## Cs3Zr2I9 (P6_3/mmc)
r²SCAN+rVV10 results
hole mass (in the ab plane): 2.5 m_e
hole mass (along c): 14 m_e

## LaNiIn4 (Cmcm)
r²SCAN results
bulk modulus: 72 GPa